With r²SCAN-D4//rev-vdW-DF2, we obtain for solid Mn(C4H11NO)(acac)2 (C4H11NO has SMILES CN(C)CCO) (crystalline molecular solid, P-1 symmetry, primitive-cell Z = 2) (remark: the same calculation in rev-vdW-DF2 missed its lab check on differences between like compounds; melting and decomposition are ignored; this method overstates metal-organics' vapor pressures, on average over tenfold) a log10 vapour pressure (Pa) at 25 °C of -6.3, a log10 vapour pressure (Pa) at 125 °C of 0.1, a log10 vapour pressure (Pa) at 175 °C of 2.2, a log10 vapour pressure (Pa) at 225 °C of 3.9 and a T_sub(P_vap = 1 Torr) of 445 K.